Calculated properties

Crystal	Space group	Case	Theory	Remark	Result
amorphous InGaZnO4	-	Ga atom (bonded to 5 O; 3.92 Å from the defect) at an O vacancy (charge 0; the missing O was bonded to 1 Ga and 2 Zn; nearest metals Ga at 1.5 Å, Zn at 1.5 Å, Zn at 2.2 Å, Ga at 3.2 Å and Ga at 3.6 Å)	LAK on r2SCAN geometries	such values missed their lab check; a learned potential made the glass	NQCC C_Q for Ga-71 21.1 MHz
elementary step RuO3(OH)* + * → RuO3* + OH* on Ru(10-15)	-	-	RPBE//rev-vdW-DF2	this method puts whole depositions too far uphill	energy of reaction with all species adsorbed separately -0.85 eV
Me-amd* + SiH3* formation from SiH3N(C(CH3)(NCH3))(CH3)* on (100)-oriented, Co/Si-terminated CoSi	-	Me-amd: N,N'-dimethylacetamidinate	r2SCAN+rVV10//rev-vdW-DF2	the same calculation in rev-vdW-DF2 missed its lab check; it probably has a faster way to split; only an estimate, as no saddle converged; the slab's lower magnetic state isn't used	intrinsic activation energy of the surface step, from the adsorbed reactant 0.12 eV; TS energy vs. gas-phase reactant -2.95 eV
BH3 adsorbed on clean Si(100)-(2×2), primitive cell, buckled dimers	-	non-dissociative adsorption, θ = 0.85 nm⁻²	r2SCAN+rVV10	partly dissociated, with a bond stretched by over 18%	adsorbate charge state from Bader charge analysis (net charge, electron gain negative) -0.96 e; E_vac(after adsorption) − E_vac(before adsorption) 0.07 eV
Si-Si bond cleavage in Si(SiH3)2(OH)-SiH3 (a cluster model of silicon) by F⁻ in aqueous solution	-	extra explicit waters: 4, etchant: 1 M, mechanism: associative	ωB97M-V/C-PCM//B3LYP-D4	this method missed its lab check	G_rel of the reactant complex (RC) at 25 °C, with the infinitely separated reactants set to zero 17.5 kJ mol⁻¹; relative Gibbs energy of TS1 (Si-F formation, 25 °C, separated reactants taken as zero) 42.8 kJ mol⁻¹; Gibbs free energy of the intermediate (adduct) relative to the separated reactants at 25 °C 30.7 kJ mol⁻¹; Gibbs free energy of TS2 (Si–Si cleavage and H transfer) relative to the separated reactants at 25 °C 59.0 kJ mol⁻¹; Gibbs energy ΔG of the post-reactive complex relative to the reactants at infinite separation (25 °C) -61.7 kJ mol⁻¹
vacuum-separated ZrO2 (110) slab containing 4 cation planes and constructed from the tetragonal structure (space group P42/nmc)	-	indexed with a = 3.6 Å, b = 3.6 Å, c = 5.2 Å, slab cell relaxed in plane at fixed symmetry, per-area values normalized to the as-cut area, no adsorbates	LDA on r2SCAN+rVV10 geometries	not checked against measurements; keeps its phase only while its symmetry is held	surface formation energy (mean of both faces) 2.17 J/m2; relative energy ΔE referenced to monoclinic P21/c bulk 951.1 meV per cation; absolute vacuum-level difference between the two surfaces 0.00 eV
beta-Si3N4	-	Au dopant on a Si site (Au(Si)), charge +1, spin 1, about C1 symmetry, nucleus: N with 2 Si at 1.76 to 1.77 Å and 1 Au at 1.94 Å, with the most spin	DD-PBE0 on HSE06 geometries	the sign means little, as η is near 1	quadrupolar coupling constant CQ for nitrogen-14 -1.91 MHz
Ti(CH3CH(CH3)OH)(CH3CH(CH3)O)2N adsorbed on N/Ti-terminated TiN(100)	-	-	rev-vdW-DF2	-	sum of net atomic Bader charges over the adsorbate -0.81 e; change in work function due to adsorption of one adsorbate per 1.34 nm² -0.43 eV; harmonic ν_max of the adsorbate 3281 cm⁻¹
neutral B atom interacting with a neutral Co atom in vacuum	-	lowest potential curve found, separated-atom asymptote set to zero	scalar-relativistic CCSD(T)	not checked against measurements	V(r = 0.1 Å) 9643.3 eV; V(r = 0.125 Å) 6728.3 eV; V(r = 0.15 Å) 4909.4 eV; V(r = 0.2 Å) 2815.2 eV; V(r = 0.25 Å) 1727.8 eV; V(r = 0.3 Å) 1123.8 eV
amorphous Si28B6P4O75 (BPSG, 3 B : 2 P : 14 Si)	-	reaction Si-O + NH3 → Si-NH2 + H-O of one molecule with one Si-O bond, attack at Si 4-fold coordinated by O, leaving O linked to 1 P and 1 Si with a 137° bond angle, one 1.65 Å bond chosen for low product energy	transition-state theory on r2SCAN+rVV10	not checked against measurements; the glass is a bond-switching model; rough, as the saddle's unstable mode wasn't resolved; no tunnelling or back reaction	log10 of the frequency factor in s⁻¹ at 25 °C, zero-point term included 13.3; log10 of the rate constant in s⁻¹ from the pre-reaction complex at 400 °C 6.1; log10(r/s⁻¹) for the per-bond rate r at 400 °C and an equilibrium gas pressure of 1 bar -1.0; log10 of the frequency factor in s⁻¹ at 400 °C, zero-point term included 13.0; log10 of the rate constant in s⁻¹ from the pre-reaction complex at 900 °C 8.9; log10(r/s⁻¹) for the per-bond rate r at 900 °C and an equilibrium gas pressure of 1 bar 1.4
a 6-atom Au cluster on Ag(111)	-	lowest form found, unreacted with the surface	r2SCAN+rVV10	this method missed its lab check; a larger cell may hold a lower, longer shape	cluster binding energy per atom vs. separated adatoms on the surface (positive = bound) 0.31 eV; adatom detachment energy (one atom, final state an isolated adatom) 0.53 eV; formation energy per atom with respect to bulk metal 0.41 eV; binding energy per atom relative to free atoms (positive = bound) 3.41 eV; binding energy relative to separate adsorbed clusters of 4 and 2 atoms (positive if bound) 0.87 eV; binding energy relative to separate adsorbed clusters of 3 and 3 atoms (positive if bound) 0.81 eV
the reaction cyclo[C(CH3)(SiI)CHCHCHCH]* → (MeCp)* + SiI* on Si-terminated ZrSi2(021) (axes c < a < b)	-	-	harmonic transition-state theory on RPBE//rev-vdW-DF2	-	log10 of the forward rate coefficient in s⁻¹ at 200 °C 12.3; log10 of the forward rate coefficient in s⁻¹ at 300 °C 12.7; log10 of the forward rate coefficient in s⁻¹ at 400 °C 12.9; log10 of the reverse rate constant in s⁻¹ at 300 °C, per site at unit coverages 2.3
amorphous In-Zn oxide (In:Zn = 1:2)	-	O atom (bonded to 1 In and 3 Zn; 2.55 Å from the defect) at interstitial H (charge -1; as H on metal; nearest metals Zn at 1.7 Å, Zn at 1.7 Å, Zn at 1.8 Å, Zn at 2.8 Å and In at 3.2 Å)	DFT-r2SCAN	not checked against measurements; a learned potential made the glass; it may ionize in a larger cell; usually not the lowest form at this charge; without the cell's charged background, about 0.2 eV higher per unit of positive charge; with the core hole its sign may differ	initial-state chemical shift of the O 1s binding energy from its mean in the defect-free film -0.39 eV; O 1s binding energy shift in the initial-state approximation, relative to the same atom without the defect -0.35 eV
elementary step CH3CN* + * → CH2CN* + H* on Mo(110)	-	-	r2SCAN+rVV10//rev-vdW-DF2	not checked against measurements	energy of reaction with all species adsorbed separately 0.18 eV
Al diffusion along the coincidence interface of Cu(111) with β-Si3N4(0001)	-	domain-matched at 9:1 surface unit cells, 0° twist, Si3N4 carrying strains of -0.3% and -0.3%	RPBE	the same calculation in r2SCAN missed its lab check; an idealized interface	activation energy for migration of the Al–vacancy pair on Cu sites along [-101] 1.27 eV; activation energy for migration of the Al–vacancy pair on Cu sites along [1-21] 1.27 eV; Al interstitial(cy) migration barrier along [-101] 1.77 eV; Al interstitial(cy) migration barrier along [1-21] 1.77 eV
C2H2 adsorbed on Si/Ti-terminated Ti5Si3(0001)	-	-	rev-vdW-DF2	this method missed its lab check on binding energies; the program warned about an electronic state	G_ads (harmonic), 10 Pa, 200 °C -3.11 eV; G_ads (harmonic), 10 Pa, 300 °C -2.85 eV; G_ads (harmonic), 10 Pa, 400 °C -2.59 eV
reaction Al(N(CH3)2)3* → Al(N(CH3)2)2* + N(CH3)2* on Al-terminated RuAl(100)	-	-	r2SCAN+rVV10//rev-vdW-DF2	this method puts whole depositions too far uphill	energy of reaction with all species adsorbed separately 0.52 eV
Si dangling bond (backed by three N) with added Cl near the interface of SiO2 on Si3N4	-	d_int = 6.8 Å (in a-Si3N4, from interface #1)	TASK	one site in one model; one charge is only metastable; the glass itself may hold the carrier; a lower structure may be missing; the passivant doesn't stay bonded at the defect; the defect moves or rebonds away from this site; the same calculation in HSE06 missed its lab check	(+2/0) charge transition level above the VBM of amorphous Si3N4 -0.06 eV
β-Ga2O3	C2/m	Zn on Ga's site, charge 0, spin 1/2, on the Ga site with 4 O at a mean 1.84 Å, about Cs symmetry, nucleus: O with 1 Zn at 2.02 Å and 2 Ga at 2.04 to 2.05 Å, with the most spin	DFT-HSE06	-	¹⁷O isotropic hyperfine coupling constant -52.1 MHz; ¹⁷O axial hyperfine parameter b with A∥ = a + 2b -129 MHz; ¹⁷O NQCC -13.7 MHz; asymmetry parameter η 0.02; spin density integrated over the atom's Voronoi cell 0.873 electrons; s contribution to the site's PAW-sphere spin magnetisation 0.013 electrons
bare tungsten(110)	-	reaction HfCp(OMe)3 → C8H13HfO3* + H* (by C-H scission; HfCp(OMe)3 = (cyclopentadienyl)trimethoxohafnium) at a full inhibitor layer of bis(dimethylamino)dimethylsilane (bound by SiMe2(NMe2)2 → SiC4H12N* + C2H6N*; 1.3 per nm²), less one molecule per cell,, 10 Pa gas pressure, 1.48 nm² cell	transition-state theory on optB88-vdW//r2SCAN+rVV10	not checked against measurements; with estimated vibrations	log10(net TOF / s⁻¹) at 150 °C, without competing reactions 4.1; log10(net TOF / s⁻¹) at 250 °C, without competing reactions 4.1; log10(net TOF / s⁻¹) at 350 °C, without competing reactions 4.1
NiSi	Pnma	S migration by the interstitial mechanism, at rest S takes a site of Ni and pushes that atom out, at the highest saddle for diffusion along [010], S next to 4 Ni and 3 Si, host Si displaced off the lattice sites	DFT-r2SCAN	-	lower local-mode energy ħω_⊥ of sulfur transverse to the path (frozen host) 36 meV; energy ħω of the higher of the two S modes transverse to the diffusion path (frozen lattice) 47 meV
amorphous Ta2O5 with 4.7 OH/nm²	-	reaction O-[C4H12NSi]* + MoO2Cl2 → O-MoOCl2(O[C4H12NSi])* at a full inhibitor layer of bis(dimethylamino)dimethylsilane (bound by SiMe2(NMe2)2 + H* → SiC4H12N* + C2H7N; 3.1 per nm²), 10 Pa gas pressure, 1.27 nm² cell	transition-state theory on optB88-vdW//r2SCAN+rVV10	not checked against measurements; one patch of a glass that a learned potential made; the product can fall back, so it assumes a further step that takes 1 s; the slab has a lower form; with estimated vibrations	log10(net TOF / s⁻¹) at 250 °C, without competing reactions -14.0; log10(net TOF / s⁻¹) at 400 °C, without competing reactions -13.3; log10(net TOF / s⁻¹) at 550 °C, without competing reactions -13.5
hydrogenated amorphous silicon (a-Si:H) containing 10% hydrogen (H12Si108 supercell)	-	one H2 molecule, at the limiting aperture of a single model cell, centered 2.23 Å from the closest atom of the undeformed glass, with a nearest contact of 2.25 Å from diffusant H to network Si	PBE0-D3(BJ) on r2SCAN+rVV10 geometries	not checked against measurements; a learned potential made the glass; for the intact gas, which may also react with the glass; the gas only turns or shifts at the saddle; the barrier is only a lower bound for its path	activation energy for permeation, from the gas phase to the top of the easiest path through the glass 1.28 eV; diffusion barrier (highest point on the lowest-barrier path through the glass, relative to the lowest-energy site) 1.04 eV
AlNi	No. 221	one F atom captured by the Ni monovacancy, F neighboring 2 Al, incl. Ni vacancy formation, μ_F from HF with H2 as product, μ_Ni from pure Ni	r2SCAN+rVV10 on rescaled r2SCAN geometries	not checked against measurements	heat of solution without zero-point correction 1.99 eV; dissolution energy with r2SCAN zero-point correction 1.91 eV
interstitial O in a stack of amorphous Ta2O5 between TiN(001) electrodes	-	2.2 Å inside the electrode from interface 1, 8.6×10¹³ per cm²	DFT-PBEsol	one site in one model; the defect moves or rebonds away from this site	net atomic charge of O from Bader analysis -1.36 e
amorphous In-Ga-Zn-O (In:Ga:Zn = 1:2:1)	-	Zn atom (with a share of the trapped electrons; neighbours O at 1.98, 2.12 and 2.18 Å; nearest metal Zn at 2.47 Å; 3.6 Å from the defect) at interstitial H (charge -1; as a hydroxyl; nearest metals Ga at 2.5 Å, Ga at 2.6 Å, Ga at 2.6 Å, In at 2.7 Å and Ga at 3.4 Å)	LAK on r2SCAN geometries	such values missed their lab check; a learned potential made the glass; metals trap two of the electrons, and in HSE06 such forms are almost never as stable as charge +1; includes a lasting rearrangement of the glass; the sign means little, as η is near 1	⁶⁷Zn NMR quadrupolar coupling parameter C_Q 28.3 MHz; electric field gradient asymmetry parameter 0.89
elementary step C2H5* + * → CH3* + CH2* on Ir(211)	-	-	rev-vdW-DF2	-	breaking C–C bond length in the transition state 1.92 Å; TS imaginary mode frequency with a frozen slab (absolute value) 559 cm⁻¹; net Bader charge on the adsorbate in the activated complex -0.13 e; ZPVE correction to the forward barrier height -0.06 eV
gas-phase reaction Ru(EtCp)(dmpd) → Ru(dmpd) + EtCp	-	dmpd: 2,4-dimethylpentadienyl	rev-vdW-DF2//PBE0-D3(BJ)	not checked against measurements	ΔH_rxn at 298 K 495.6 kJ mol⁻¹
an extra Li atom in amorphous Zr2Al2O7	-	charge +1, mean over cells' lowest sites	DFT-r2SCAN	this method missed its lab check; a learned potential made the glass	separation of the lithium atom from its closest neighbor 1.89 Å
gas-phase dissociative ionization e⁻ + WMe6 → WMe5 + CH3⁺ + 2 e⁻	-	-	r2SCAN-D4//ωB97X-D3(BJ)	not checked against measurements	thermochemical threshold Eth(0 K) 11.53 eV
fcc Li	-	relaxed using the r2SCAN functional	DFT-HSE06	-	specific Sharvin conductance, (001) plane 0.752 ×10¹⁵ S/m²; specific Sharvin conductance, (110) plane 0.795 ×10¹⁵ S/m²; specific Sharvin conductance, (111) plane 0.780 ×10¹⁵ S/m²
tetragonal (P42/nmc) ZrO2 doped with 12.5 at.% Si (cation basis)	-	zero stress, one Zr28Si4O64 special quasirandom structure (SQS)	DFT-PBEsol	not checked against measurements; the tetragonal cell is distorted, and is tetragonal only on average	mean electronic dielectric constant 5.26